DFT results

Cl on O's site in amorphous Ga-Zn oxide (Ga:Zn = 1:1) (charge +1, as a chloride ion, with Cl bonded to Zn at 2.27 Å, Zn at 2.80 Å) was studied in DFT-r2SCAN (remark: a learned potential made the glass), where its highest harmonic LVM wavenumber of the defect in a rigid host equals 267 cm⁻¹ and its net Bader charge of that chlorine atom equals -0.68 e.
F on O's site in amorphous InGaZnO4 (charge +1, as a fluoride ion, with F bonded to In at 2.07 Å, In at 2.20 Å, In at 2.42 Å) was studied in DFT-r2SCAN (remark: a learned potential made the glass), where its highest harmonic LVM wavenumber of the defect in a rigid host equals 484 cm⁻¹ and its net Bader charge of that fluorine atom equals -0.80 e.
Within DFT-r2SCAN, interstitial O in amorphous In-Ga-Zn oxide (In:Ga:Zn = 2:1:1) (charge -2, as an oxide ion, with O bonded to Zn at 1.96 Å, Zn at 2.00 Å, Zn at 2.06 Å, In at 2.28 Å) (remark: a learned potential made the glass; a lower form exists) is found to have a highest harmonic LVM wavenumber of the defect in a rigid host of 444 cm⁻¹ and a net Bader charge of that oxygen atom of -1.28 e.
F interstitial in amorphous In-Ga-O (In:Ga = 1:1) (total charge -1, fluoride configuration, first shell of F: 3 In at 2.22, 2.38 and 2.44 Å) was studied in DFT-r2SCAN (remark: a learned potential made the glass; a lower form exists), where its highest harmonic LVM wavenumber of the defect in a rigid host equals 342 cm⁻¹ and its net Bader charge of that fluorine atom equals -0.81 e.